First-principles data

* Ta5N6 (tantalum nitride) in No. 193, manganese hopping between interstitial positions: DFT-r2SCAN (remark: not checked against measurements; the ideal crystal is unstable in this method; a lower path may be missing; may be a little too low, as the path may rely on the cell's periodic images) barrier to migration parallel to the (001) plane 3.76 eV, upper bound on the migration barrier for three-dimensional diffusion 7.37 eV, transition-state solution energy of Mn, highest saddle, vs. elemental bulk Mn 5.24 eV
* monoclinic zirconium dioxide in No. 14, N_O, on the O site with 3 Zr neighbours at a mean 2.09 Å, net spin 1 μB at charge +4 and 0 μB at charge +3, in a metastable form at charge +4: DFT-r2SCAN (remark: it has rearranged away from the named sites; one charge is never the lowest (negative U); the spin is unsure; such energies were too low in their lab check) vertical luminescence energy for conduction-band electron capture, initial defect charge +4 2.25 eV
* NbN (niobium mononitride) in No. 187, vacancy-mediated silver diffusion, on Nb's site, paired with a vacancy of Nb: optB86b-vdW on r2SCAN geometries (remark: the same calculation in r2SCAN missed its lab check) extrinsic diffusion activation energy (fixed vacancy concentration) 2.12 eV
* isolated Mn adatom at the B-type step (triangular microfacet) on Mg(0001): transition-state theory on PBEsol with r2SCAN+rVV10's prefactor (remark: the same calculation in r2SCAN+rVV10 missed its lab check on barriers; the prefactor is assumed, and may be tenfold off; only a scale, as the barrier is under 3 kT) single-path rate of adatom descent at the step via atomic exchange at 25 °C 4.2e+11 s⁻¹, single-path rate of adatom descent at the step via atomic exchange at 100 °C 5.1e+11 s⁻¹, single-path rate of adatom descent at the step via atomic exchange at 250 °C 6.2e+11 s⁻¹, single-path rate of adatom descent at the step via atomic exchange at 400 °C 7e+11 s⁻¹